- Si3N4, recoiling N atom, β-Si3N4 structure, off the threefold axes, bonded to 3 Si, 182-atom cell at 0 K, kicked about 3° off [-1010], 55° from pointing at a bonded neighbour, on a line that passes 0.5 Å from the N atom 4.1 Å ahead, one trajectory after a recoil of 17.2 eV: r2SCAN molecular dynamics kinetic energy of the struck atom (at 26.73 fs) 2.45 eV, kinetic energy of the struck atom (at 39.31 fs) 1.45 eV, kinetic energy of the struck atom (at 60.37 fs) 0.21 eV, kinetic energy of the struck atom (at 88.11 fs) 0.85 eV, kinetic energy of the struck atom (at 130.75 fs) 0.20 eV, kinetic energy of the struck atom (at 195.06 fs) 0.08 eV
- ordered Si0.5Ge0.5 (F-43m), lattice Si atom given an initial recoil energy, bonded to 4 Ge, 144-atom cell at 0 K, kicked along [1 1 0.17], 28° from pointing at a bonded neighbour, on a line that passes 0.5 Å from the Si atom 3.9 Å ahead, one trajectory after a recoil of 22.6 eV: r2SCAN molecular dynamics kinetic energy of the struck atom (at 37.47 fs) 8.39 eV, kinetic energy of the struck atom (at 55.13 fs) 4.35 eV, kinetic energy of the struck atom (at 82.22 fs) 1.45 eV, kinetic energy of the struck atom (at 123.35 fs) 0.34 eV, kinetic energy of the struck atom (at 187 fs) 0.41 eV, kinetic energy of the struck atom (at 277.47 fs) 0.16 eV